1. SiO2 (space group I41/amd): CHGNet 0.3.0 (machine-learned potential) total-energy difference E − E_P41212 270.4 meV per atom